First-principles data

When tetragonal Nb3Se2 (space group I4/mmm) is calculated with isotropic Eliashberg theory in r2SCAN, the superconducting Tc within the isotropic approximation to Eliashberg theory is 0.3 K.
We ran isotropic Eliashberg theory in r2SCAN on orthorhombic Ni3RuSi2 (space group Pmc21) and found that its superconducting Tc within the isotropic approximation to Eliashberg theory is 0.0 K.
When orthorhombic Zr2TiC3 (space group Immm) (spin-orbit: if heavy) is calculated with isotropic Eliashberg theory in r2SCAN, the superconducting Tc within the isotropic approximation to Eliashberg theory is 0.0 K.
When hexagonal PrMg5 (space group P6/mmm) is calculated with isotropic Eliashberg theory in r2SCAN, the superconducting Tc within the isotropic approximation to Eliashberg theory is 0.7 K.
We ran isotropic Eliashberg theory in PBEsol on orthorhombic ordered ScSe0.75S0.25 (space group Cmmm) and found that its superconducting Tc within the isotropic approximation to Eliashberg theory is 0.9 K.
We ran isotropic Eliashberg theory in r2SCAN on trigonal Ca2ZrN2 (space group P-3m1) and found that its superconducting Tc within the isotropic approximation to Eliashberg theory is 0.0 K.
When orthorhombic Er3AlC3 (space group Pmma) is calculated with isotropic Eliashberg theory in r2SCAN, the superconducting Tc within the isotropic approximation to Eliashberg theory is 0.0 K.
When trigonal ZrTa2C3 (space group P-3m1) (spin-orbit: if heavy) is calculated with Eliashberg theory (on r2SCAN's linear response, with PBEsol's spin-orbit correction), the superconducting Tc within the isotropic approximation to Eliashberg theory is 6.4 K, the superconducting transition temperature from anisotropic Eliashberg theory in r2SCAN, including any correction for spin-orbit coupling is 6.4 K, the λe-ph is 0.69, the r2SCAN logarithmically averaged phonon energy ħω_log, with the spin-orbit coupling correction if any is 25.6 meV, the γ (r2SCAN, with SOC correction if any) is 6.42 mJ/(mol K²) and the r2SCAN London penetration depth λL in the clean limit, including any SOC correction is 40 nm.
When NaCl-type dysprosium monoselenide is calculated with isotropic Eliashberg theory in r2SCAN, the superconducting Tc within the isotropic approximation to Eliashberg theory is 4.9 K.
We ran isotropic Eliashberg theory in r2SCAN on rhombohedral ScIn2Se4 (space group R-3m) and found that its superconducting Tc within the isotropic approximation to Eliashberg theory is 6.4 K.
When tetragonal Mg4Ag5In (space group P4/mmm) is calculated with isotropic Eliashberg theory in r2SCAN, the superconducting Tc within the isotropic approximation to Eliashberg theory is 0.0 K.
When Ca2Pd4As3 (space group I-4m2) is calculated with isotropic Eliashberg theory in PBEsol, the superconducting Tc within the isotropic approximation to Eliashberg theory is 2.0 K.